Calculated properties

DFT-r2SCAN predicts that an O atom (bonded to 2 In and 1 Zn; 3.60 Å from the defect) at an O vacancy (charge +2; the missing O was bonded to 3 In and 1 Ga; nearest metals Ga at 2.2 Å, In at 2.2 Å, In at 2.3 Å, In at 2.6 Å and Ga at 3.4 Å) in InGaZnO4 in the amorphous phase (remark: not checked against measurements; a learned potential made the glass; without the cell's charged background, about 0.2 eV higher per unit of positive charge; with the core hole its sign may differ) has an initial-state O 1s binding-energy shift (relative to its element's mean in the defect-free film) of -0.42 eV and an initial-state O 1s binding-energy shift (relative to the same atom without the defect) of -0.01 eV. ωB97M-V//ωB97X-D3(BJ) gives the gas-phase reaction Hf(N(CH3)2)4 + SiH3NHSiH3 → Hf(N(SiH3)2)(N(CH3)2)3 + HN(CH3)2 (second reactant: a molecular model of an imide bridge; surface modeled: silicon nitride) a Eckart tunneling factor at the highest transition state (100 °C) of 1, a Eckart tunneling factor at the highest transition state (200 °C) of 1, a Eckart tunneling factor at the highest transition state (300 °C) of 1 and a Eckart tunneling factor at the highest transition state (400 °C) of 1. DFT-HSE06 gives the antimony interstitial (Sb_i) in Ge (germanium) (most stable configuration on the diffusion path) (remark: a rival form or path lies close; the same calculation in r2SCAN missed its lab check) a lowest principal value of the elastic dipole (positive if it expands the crystal) (charge +1, Fermi level at the valence band top) of 13.4 eV, a middle principal value of the elastic dipole (positive if it expands the crystal) (charge +1, Fermi level at the valence band top) of 14.9 eV and a highest principal value of the elastic dipole (positive if it expands the crystal) (charge +1, Fermi level at the valence band top) of 18.6 eV. a collision-limit estimate on r²SCAN-D4//PBE0-D3(BJ) gives the gas-phase reaction GaH2Br → GaHBr + H (remark: not checked against measurements) a log10 of an upper bound on the high-pressure rate constant in s⁻¹ (200 °C) of -17.7, a log10 of an upper bound on the high-pressure rate constant in s⁻¹ (300 °C) of -11.6 and a log10 of an upper bound on the high-pressure rate constant in s⁻¹ (400 °C) of -7.4. LAK on r²SCAN geometries gives an O atom (bonded to 1 In and 3 Zn at 1.99 to 2.15 Å) in amorphous indium gallium zinc oxide with an atomic ratio of In:Ga:Zn = 1:1:4 (undefected host, quenched structure no. 1) (remark: such values missed their lab check; a learned potential made the glass; the sign means little, as η is near 1) a quadrupole coupling C_Q of ¹⁷O of -1.75 MHz. PBEsol ΔSCF on r²SCAN+rVV10 geometries gives a Pd atom (bonded to 4 O) of gaseous bis(hexafluoroacetylacetonato)palladium (Pd(hfac)2) (isolated-molecule calculation) (remark: its lab check passed, but lacked some of these elements; functionals disagree widely; less sure for a transition metal in a compound) a core-level Pd 3d5/2 binding-energy shift (relative to Pd bonded to 8 C in gaseous PdCp(allyl)) of 1.54 eV. ωB97X-D3(BJ) gives gaseous CdF (name: cadmium monofluoride) a Cd-F distance of 2.000 Å. DFT-r2SCAN gives B on In's site at the P core of the Lomer edge dislocation in InP (indium phosphide) [F-43m] (Burgers vector 1/2⟨110⟩, line along ⟨110⟩, glide plane (001), core structure: 5/7 ring, one defect per 16.7 Å of line) (remark: the crystal between the cell's cores is strongly sheared) a distance from B to its nearest atom (in the bulk, charge 0) of 2.09 Å, a Löwdin charge of B (in the bulk, charge 0) of -0.35 e and a relaxation volume (in the bulk, charge 0) of -37.3 Å³.